DFT results

PBEsol run on BaBiSbO₆ (P312, No. 149) finished: bulk modulus B = 84 GPa
rMS-RPBEl run on Mo₆IrAl (P4/mmm, No. 123) finished: density of states N(E) averaged over approximately E_F ± 0.2 eV = 0.795 states/eV per atom
PET-OMAD-S (machine-learned potential) run on AgAlSiTeSe₃ (P1, No. 1) finished: average volume per atom = 25.3 Å^3/atom
r2SCAN run on Y₂Al₂Se (R-3m, No. 166) finished: mass density = 4.438 g/cm³, avg. NN distance r_NN = 2.765 Å, a-axis lattice constant = 4.221 Å, c = 22.60 Å, average Al-site bond length (3 nearest neighbors) = 2.465 Å
HSE06 run on Hf2ScN (P63/mmc), +1.2% uniaxial strain along [11-20] finished: density of states N(E) averaged over approximately E_F ± 0.2 eV = 0.497 states/eV per atom, strain energy = 1.852 meV/atom, uniaxial tensile stress (negative in compression) = 2.840 GPa
r²SCAN+D3(BJ) run on Sn₃ZnO₄ (Amm2, No. 38), (001) biaxial strain, ε = -3% finished: average volume per atom = 16.4 Å^3/atom
HSE06 run on KRbO2 (Imm2) finished: calculated minimum direct energy gap = 3.626 eV
WC run on CaPtSiGe₂ (I4mm, No. 107), biaxially strained by +2.4% in the (110) plane, cell otherwise fixed finished: density of states N(E) averaged over approximately E_F ± 0.2 eV = 0.341 states/eV per atom
HSE06 run on Ni₂CuAl (P4/mmm, No. 123) finished: calculated E_gap = 0.00 eV
PBEsol+U run on ZnHfO₃ (R3c, No. 161) finished: average volume per atom = 11.0 Å^3/atom
r2SCAN run on Y₃PdLi₂ (P4/mmm, No. 123) finished: calculated E_gap = 0.00 eV
optPBE-vdW run on AlAs (P4₂/mnm, No. 136), under uniaxial strain of -1.2% in the [110] direction finished: strain energy = 0.781 meV/atom, uniaxial tensile stress (negative in compression) = -0.813 GPa
HSE06 run on Na3LuBr6 (R3) finished: calculated minimum direct energy gap = 5.714 eV
LDA run on TaZrC₂ (Pmmn, No. 59) (remark: doubtful: it includes the strain energy of another functional's geometry) finished: E_form = -0.82 eV/atom
r2SCAN run on chernovite-(Y) (YAsO₄) (remark: doubtful: two programs disagree under PBEsol) finished: mean nearest-neighbour (NN) distance of arsenic for a coordination number of 4 = 1.695 Å
SCAN+rVV10 run on Zr6CuIn (Pm-3) finished: E_form = -0.19 eV/atom